Calculated properties

Calculations on YPd15Bi4 (space group No. 123) with r2SCAN meta-GGA yield a density of states at the Fermi level with spin-orbit coupling of 0.61 per eV per atom. Calculations on Y3Pd7Au2 (space group R-3m) with r2SCAN meta-GGA yield a density of states at the Fermi level with spin-orbit coupling of 0.42 per eV per atom. With r2SCAN meta-GGA, we obtain for Ba2Au4Zn3Al (space group No. 115) a density of states at the Fermi level with spin-orbit coupling of 0.44 per eV per atom. Calculations on MnPd15Au4 (space group No. 123) with r2SCAN meta-GGA yield a density of states at the Fermi level with spin-orbit coupling of 1.02 per eV per atom. With r2SCAN meta-GGA, we obtain for HfCr2Al4 (space group No. 139) a density of states at the Fermi level with spin-orbit coupling of 0.16 per eV per atom and a cohesive energy per atom with spin-orbit coupling (SOC) of 4.18 eV/atom. With r2SCAN meta-GGA, we obtain for Ba2Ag2Sn (space group No. 15) a density of states at the Fermi level with spin-orbit coupling of 0.10 per eV per atom. With r2SCAN meta-GGA, we obtain for Y2Ir2In3 (space group No. 12) a density of states at the Fermi level with spin-orbit coupling of 0.46 per eV per atom. Calculations on Sr6Sb2PSe (space group No. 14) with r²SCAN+rVV10 yield a density of states at the Fermi level with spin-orbit coupling of 0.21 per eV per atom.